Computed values

monoclinic NaSrNbVO₆ (space group P2₁, monoclinic); r2SCAN; maximum on-site magnetic moment: 0.71 μB; saturation magnetization: 0.10 T; energy gain of the FM state over the most stable alternative spin configuration: 1 meV per magnetic atom
RhC2O5 (space group P1); r2SCAN+rVV10 (remark: the magnetic order is undecided); maximum on-site magnetic moment: 0.30 μB; saturation magnetization: 0.04 T; Fermi-level spin polarization magnitude: 70 %; energy gain of the FM state over the most stable alternative spin configuration: 0.0 meV per magnetic atom
tetragonal TiAu₂ (space group I4/mmm, tetragonal); r2SCAN; maximum on-site magnetic moment: 0.65 μB; saturation magnetization: 0.00 T; Fermi-level spin polarization magnitude: 0.00 %; energy gain of the FM state over the most stable alternative spin configuration: -18 meV per magnetic atom
tetragonal GaRuO₄ (space group I4₁md, tetragonal); HSE06; maximum on-site magnetic moment: 1.51 μB; saturation magnetization: 0.00 T; energy gain of the FM state over the most stable alternative spin configuration: -90 meV per magnetic atom
orthorhombic BaLaMnF₇ (space group Pna2₁, orthorhombic); r2SCAN+U (remark: the magnetic order is undecided); maximum on-site magnetic moment: 4.24 μB; saturation magnetization: 0.40 T; energy gain of the FM state over the most stable alternative spin configuration: 0.0 meV per magnetic atom
tetragonal VCo₄H₅ (space group I4/m, tetragonal); r2SCAN; maximum on-site magnetic moment: 0.91 μB; saturation magnetization: 0.39 T; Fermi-level spin polarization magnitude: 67 %
triclinic MnCuZnP₂ (space group P1, triclinic); r2SCAN+rVV10; maximum on-site magnetic moment: 3.03 μB; saturation magnetization: 0.00 T; Fermi-level spin polarization magnitude: 0.00 %; energy gain of the FM state over the most stable alternative spin configuration: -20 meV per magnetic atom
cubic Li₂Fe₃Pd₃Ga₈ (space group Pm-3m, cubic); r2SCAN; maximum on-site magnetic moment: 2.40 μB; Fermi-level spin polarization magnitude: 13 %
MnPdZn (space group Pnma); r2SCAN; maximum on-site magnetic moment: 4.02 μB; saturation magnetization: 0.00 T; Fermi-level spin polarization magnitude: 0.00 %; energy gain of the FM state over the most stable alternative spin configuration: -40.2 meV per magnetic atom
cubic Pa₃Si (space group Pm-3n, cubic); r2SCAN (remark: the magnetic order is undecided); maximum on-site magnetic moment: 0.84 μB; saturation magnetization: 0.48 T; Fermi-level spin polarization magnitude: 23 %; energy gain of the FM state over the most stable alternative spin configuration: 3 meV per magnetic atom
cubic Fe₃Co₄Ga (space group Im-3m, cubic); r2SCAN; maximum on-site magnetic moment: 3.05 μB; saturation magnetization: 1.89 T; Fermi-level spin polarization magnitude: 64 %; energy gain of the FM state over the most stable alternative spin configuration: 199 meV per magnetic atom
orthorhombic Ti₅O₈ (space group Cmc2₁, orthorhombic); r2SCAN+U; maximum on-site magnetic moment: 0.68 μB; saturation magnetization: 0.00 T; energy gain of the FM state over the most stable alternative spin configuration: -3 meV per magnetic atom